Calculated properties

| Crystal | Symmetry | Case | Method | Calculated band gap [eV] | lab value |
|---|---|---|---|---|---|
| orthorhombic WRuO₄ | Cmmm | biaxially strained by -0.75% in the (100) plane | PBEsol | 0.00 | - |
| orthorhombic Co₂RuSi₆ | Immm | - | PBE | 0.00 | - |
| tetragonal Ru₂Ni | P4/nmm | biaxially strained by +1% in the (100) plane | vdW-DF | 0.00 | - |
| CuGaI4 | I-4 | - | LDA | 1.61 | - |
| LiH2N | P42/ncm | - | HSE06@PBE | 4.88 | - |
| Ge5Si9 | R3m | - | PBE | 0.48 | - |
| monoclinic CoPdSi₂ | P2₁ | biaxially strained by -4.5% in the (001) plane | WC | 0.00 | - |
| Ba2RuNbO6 | P4/mmm | -1.5% biaxial strain in the (110) plane | LDA (VWN) | 0.00 | - |
| PbGeZrTiO6 | Pmm2 | - | PBEsol | 1.65 | - |
| 2H-copper gallium oxide | P6₃/mmc | biaxially strained by -1% in the (112̄0) plane | LDA | 1.28 | unstrained CuGaO2 (phase not stated): optical gap 3.6 eV (direct absorption edge, at F and L points) |
| tetragonal RuFeAl₂ | P4/mmm | P = 6 GPa | PW91 | 0.00 | - |
| rhombohedral silver nitrate | R3̄c | - | r2SCAN+rVV10 | 0.00 | - |